Calculated properties

| Formula | Case | Theory | Remark | Quadrupole interaction constant C_Q of the ⁷¹Ga nucleus [MHz] |
|---|---|---|---|---|
| amorphous-phase InGaZnO4 | Ga atom (bonded to 4 O; 3.93 Å from the defect) at an O vacancy (charge 0; the missing O was bonded to 1 In, 1 Ga and 2 Zn; nearest metals Ga at 1.5 Å, Zn at 1.7 Å, In at 2.3 Å, Zn at 2.6 Å and Zn at 3.3 Å) | LAK on r2SCAN geometries | such values missed their lab check; a learned potential made the glass; the sign means little, as η is near 1 | -12.2 |